First-principles data

formula & system & method & remark & ΔE$_{TS}$, inhibited minus uninhibited surface, each at its best site [eV] \\
\hline
a-MoO$_{3}$ surface (4.1 OH nm⁻²) representing the native oxide of molybdenum & reaction Hf(NMe2)4 → Hf(NMe2)3* + NMe2* (Hf(NMe2)4 = tetrakis(dimethylamido)hafnium) at a full inhibitor layer of acetic acid (bound by AcOH + OH* → C2H3O2* + H2O; 4.1 per nm²), less one molecule per cell,, 1.46 nm² of surface per supercell & HSE06-D3(BJ)//r2SCAN+rVV10 & not checked against measurements; a structure isn't fully relaxed; from a constrained structure, not a true saddle; one patch of a glass that a learned potential made; the reference layer relaxed to a lower form & -0.56 \\
a-Al$_{2}$O$_{3}$ (7.2 OH/nm²) & reaction MoF6 → MoF5* + F* at a full inhibitor layer of (dimethylamino)trimethylsilane (bound by SiMe3(NMe2) + H* → SiC3H9* + C2H7N; 2.7 per nm²), 1.11 nm² of surface per supercell & rev-vdW-DF2//r2SCAN+rVV10 & not checked against measurements; one patch of a glass that a learned potential made; the slab has a lower form & 2.59 \\